r²SCAN run on K2C2O4 (Pbam) finished: electron effective mass = 1.60 m0
r2SCAN+rVV10 run on K3Er2YSe6 (C2/m) finished: electron effective mass = 0.52 m0
r²SCAN run on AgNbS4 (P1) finished: electron effective mass = 2.20 m0
r2SCAN+rVV10 run on LaPS4 (I41/acd) finished: electron effective mass = 3.50 m0
r2SCAN+rVV10 run on C8H16HgMnN12S8 (I-4) finished: electron effective mass = 4.90 m0
r²SCAN run on RhSbF6 (Fm-3m) finished: electron effective mass = 0.73 m0
r²SCAN run on BiRhO3 (Cmcm) finished: electron effective mass = 0.71 m0
r2SCAN+U run on Ba2CeUO6 (I4/m) finished: electron effective mass = 2.40 m0
r²SCAN run on CaNb10O18 (Pc) finished: electron effective mass = 1.20 m0
r²SCAN run on Li3ScBr4Cl2 (C2) finished: electron effective mass = 5.00 m0
r²SCAN run on Hf2ON2 (C2/m) finished: electron effective mass = 1.80 m0
r²SCAN run on Ac2CuAlO6 (P4/mmm) finished: electron effective mass = 1.80 m0
r2SCAN+rVV10 run on Fr2AgInCl6 (Fm-3m) finished: electron effective mass = 0.30 m0
r²SCAN run on La3BiO4Cl4 (Amm2) finished: electron effective mass = 1.80 m0
r2SCAN+rVV10 run on C16H30NiO6 (P-1) finished: electron effective mass = 18.00 m0
r²SCAN run on Rb2Sn(OH)6 (R-3) finished: electron effective mass = 0.43 m0
r2SCAN+rVV10 run on K2TlCdCl5 (Immm) finished: electron effective mass = 1.60 m0
HSE06 run on CuMg7O8 (P4/mmm) finished: electron effective mass = 1.10 m0
r²SCAN run on TlSrInF6 (Imma) finished: electron effective mass = 1.30 m0
r²SCAN run on Ba2ZnN2 (I4/mmm) finished: electron effective mass = 0.71 m0
r²SCAN run on BiHfSbO6 (P-31c) finished: electron effective mass = 0.48 m0
r²SCAN run on SrP5 (P21) finished: electron effective mass = 0.60 m0
r2SCAN+U run on CaFeAmO4 (Cmc21) finished: electron effective mass = 7.40 m0
r2SCAN+U+rVV10 run on MoO2 (R3m) finished: electron effective mass = 0.59 m0
r2SCAN+U run on KPb2MoF8 (P2/m) finished: electron effective mass = 0.95 m0
r2SCAN+rVV10 run on Rb2PdMoS4 (Fddd) finished: electron effective mass = 2.80 m0
r2SCAN+rVV10 run on C6H9Cl3N2O5Sn (P-1) finished: electron effective mass = 3.30 m0
r²SCAN run on MgInGaF6 (P312) finished: electron effective mass = 0.80 m0
r²SCAN run on LiCu3HfSe4 (P-43m) finished: electron effective mass = 0.61 m0
r²SCAN run on Sr2CeThN4 (P2/m) finished: electron effective mass = 6.00 m0
r2SCAN+rVV10 run on C10H12ClNO3S (P-1) finished: electron effective mass = 4.70 m0
r²SCAN run on LiP4N7 (Pmn21) finished: electron effective mass = 1.50 m0